Computed values

When the reaction Si2H6 → SiH3* + SiH3* (dissociative adsorption) on bare monoclinic HfO2(-111) (lateral cell size 1.31 nm²) is calculated with HSE06-D3(BJ)//r2SCAN+rVV10 (remark: not checked against measurements), the adsorption energy before reaction (negative if bound) is -1.27 eV and the reaction energy (from the separated reactants to the product) is -1.69 eV.

We ran ωB97M-V//r2SCAN+rVV10 on the reaction H2 → H* + H* (dissociative adsorption) on clean GaN(10-10) (lateral cell area of 0.99 nm²) (remark: not checked against measurements) and found that its adsorption energy before reaction (negative if bound) is -0.19 eV, its reaction energy (from the separated reactants to the product) is -1.52 eV and its reaction energy (from the separated reactants to the product, at the best site found) is -2.01 eV.

We ran HSE06-D3(BJ)//r2SCAN+rVV10 with a CCSD(T) cluster correction on the reaction N-SiH(NMe2)2* + NH2 → N-SiH(NH2)(NMe2)* + NMe2 (ligand's substitution by a radical; following N-H* + SiH(NMe2)3 → N-SiH(NMe2)2* + HNMe2; the grafted Si is bonded to one NH of the surface) on β-Si3N4(0001) substrate with reactive-site densities of 6.0 NH2/nm² and 6.0 NH/nm² (lateral cell area of 1.50 nm²) (remark: not checked against measurements; an electron probably moves on adsorption; the surface has already gained unpaired spins) and found that its adsorption energy before reaction (negative if bound) is -0.24 eV.

When the reaction N2H4 → NH2* + NH2* (dissociative adsorption) on unpassivated Al(111) surface (lateral cell area of 1.10 nm²) is calculated with RPBE//r2SCAN+rVV10 (remark: not checked against measurements), the adsorption energy before reaction (negative if bound) is -0.37 eV, the reaction energy (from the separated reactants to the product) is -1.74 eV and the reaction energy (from the separated reactants to the product, at the best site found) is -2.44 eV.

When the reaction O-Zr(C5H5)(NMe2)2* + H2O → O-Zr(C5H5)(NMe2)(OH)* + HNMe2 (co-reactant's ligand exchange; following O-H* + ZrCp(NMe2)3 → O-Zr(C5H5)(NMe2)2* + HNMe2; the grafted Zr is bonded to two O and one OH of the surface) on hydroxylated monoclinic ZrO2(001), with 7.5 bridging OH per nm² (1.07 nm² cell) is calculated with rev-vdW-DF2//r2SCAN+rVV10 (remark: not checked against measurements), the adsorption energy before reaction (negative if bound) is -0.82 eV, the reaction energy (from the separated reactants to the separated products) is -0.47 eV, the reaction energy (from the separated reactants to the separated products, at the best site found) is -1.22 eV, the reaction energy (from the separated reactants to the adsorbed products, before desorption) is -1.16 eV and the desorption energy of the gaseous product is 0.69 eV.

We ran r2SCAN+rVV10 on the etch step ClF3(g) → ClF2 (on 1 O) + F (on 1 Ge) (ClF3 breaking its Cl-F bond) on bare (110)-oriented rutile GeO2 surface (1.07 nm² slab model) (remark: not checked against measurements; sensitive to the slab's thickness) and found that its adsorption energy before reaction (negative if bound) is -0.98 eV and its reaction energy (from the separated reactants to the product) is -2.09 eV.

We ran rev-vdW-DF2//r2SCAN+rVV10 on the etch step (*O)SiF(CH3)2 + H2O(g) → *OH + SiF(CH3)2(OH)(g) (H2O breaking the last Si-O back bond) on SiO2(101) surface in the α-cristobalite phase with a silanol number of 4.9 OH/nm² (single silanols) (1.63 nm² slab model) (remark: not checked against measurements) and found that its adsorption energy before reaction (negative if bound) is -0.63 eV, its reaction energy (from the separated reactants to the separated products) is 0.42 eV, its reaction energy (from the separated reactants to the adsorbed products, before desorption) is -0.35 eV and its desorption energy of the gaseous product is 0.77 eV.

When the reaction Zr(NMe2)4 → Zr(NMe2)3* + NMe2* (dissociative adsorption) on bare wz-ZnO(10-10) surface (lateral cell area of 1.34 nm²) is calculated with RPBE//r2SCAN+rVV10 (remark: not checked against measurements), the adsorption energy before reaction (negative if bound) is -0.52 eV, the reaction energy (from the separated reactants to the product) is -0.71 eV and the reaction energy (from the separated reactants to the product, at the best site found) is -1.23 eV.

We ran RPBE//r2SCAN+rVV10 on the reaction O-AlH2(NMe3)* + H2O → O-AlH(OH)(NMe3)* + H2 (co-reactant's ligand exchange; following O-H* + AlH3(NMe3) → O-AlH2(NMe3)* + H2; the grafted Al is bonded to one O and one OH of the surface) on (0001) surface of α-Al2O3, hydroxylated with 15.3 bridging OH per nm² (lateral cell size 1.37 nm²) (remark: not checked against measurements) and found that its adsorption energy before reaction (negative if bound) is -0.24 eV, its reaction energy (from the separated reactants to the separated products) is -0.77 eV, its reaction energy (from the separated reactants to the separated products, at the best site found) is -1.00 eV, its reaction energy (from the separated reactants to the adsorbed products, before desorption) is -0.75 eV and its desorption energy of the gaseous product is -0.03 eV.

When the etch step (*Si)SiF3 + H2O(g) → *SiH + SiF3(OH)(g) (H2O breaking the last Si-Si back bond; once the site has reacted with 2 F2) on F-terminated Si(110) (one F per surface Si atom) (1.25 nm² slab model) is calculated with HSE06-D3(BJ)//r2SCAN+rVV10 (remark: not checked against measurements), the adsorption energy before reaction (negative if bound) is -0.20 eV.

When the reaction Zn(CH3)2(g) → ZnCH3* + CH3* (dissociative adsorption; ZnCH3 goes to the As atom and CH3 to the Ga atom) at two top atoms that face each other across a trough (bare Ga and bare As) on clean (110) surface of GaAs (lateral cell area of 1.35 nm²) is calculated with ωB97M-V//r2SCAN+rVV10 (remark: not checked against measurements), the adsorption energy before reaction (negative if bound) is -0.68 eV and the reaction energy (from the separated reactants to the product) is -0.88 eV.

When the etch step (*Si)2SiCl2 + Cl(g) → (*Si)SiCl3 + *Si• (Cl• breaking the Si-Si back bond; once the site has reacted with 1 Cl2) on Si0.5Ge0.5(100)-(2×1), with one Cl on each dimer atom (before the step the site Si has bonds of 2.04 and 2.06 (to Cl) and 2.33 and 2.34 Å (to Si), 1.22 nm² slab cell) is calculated with HSE06-D3(BJ)//r2SCAN+rVV10 (remark: not checked against measurements; includes the strain of a crowded layer; one random arrangement of the alloy; without the halogen atom's spin-orbit coupling), the adsorption energy before reaction (negative if bound) is -0.31 eV.

When the etch step SOCl2(g) → Cl (on 1 Mg) + SOCl (on 2 Mg and 1 O), with the surface's Mg-O parted (SOCl2 breaking its S-Cl bond) on clean MgO(100) surface (1.41 nm² slab model) is calculated with RPBE//r2SCAN+rVV10 (remark: not checked against measurements), the adsorption energy before reaction (negative if bound) is 0.14 eV and the reaction energy (from the separated reactants to the product) is -0.32 eV.

When the reaction O-Ti(OtBu)3* + H2O → O-Ti(OH)(OtBu)2* + tBuOH (co-reactant's ligand exchange; following O-H* + Ti(OtBu)4 → O-Ti(OtBu)3* + tBuOH; the grafted Ti is bonded to one O and one OH of the surface) on anatase TiO2(001) ALD starting surface with 4.7 terminal hydroxyls (OH) per nm² (lateral cell area of 1.28 nm²) is calculated with r2SCAN+rVV10 (remark: not checked against measurements), the adsorption energy before reaction (negative if bound) is -0.66 eV, the reaction energy (from the separated reactants to the separated products) is 0.52 eV, the reaction energy (from the separated reactants to the separated products, at the best site found) is -0.06 eV, the reaction energy (from the separated reactants to the adsorbed products, before desorption) is -0.25 eV and the desorption energy of the gaseous product is 0.77 eV.

When the reaction AsH2C(CH3)3(g) → AsHC(CH3)3* + H* (dissociative adsorption; AsHC(CH3)3 goes to the Ge rest atom and H to the Ge adatom) at an adatom and the nearest rest atom (bare Ge and bare Ge) on clean Ge(111)-2x2, adatom model (lateral cell area of 1.66 nm²) is calculated with r2SCAN+rVV10 (remark: not checked against measurements), the adsorption energy before reaction (negative if bound) is -0.54 eV and the reaction energy (from the separated reactants to the product) is -1.25 eV.

We ran r2SCAN+rVV10 on the reaction In(CH3)3(g) → In(CH3)2* + CH3* (dissociative adsorption; In(CH3)2 goes to the N atom and CH3 to the In atom) at two top atoms that face each other across a trough (bare In and bare N) on clean InN(10-10) (1.61 nm² cell) (remark: not checked against measurements) and found that its adsorption energy before reaction (negative if bound) is -2.04 eV and its reaction energy (from the separated reactants to the product) is -2.23 eV.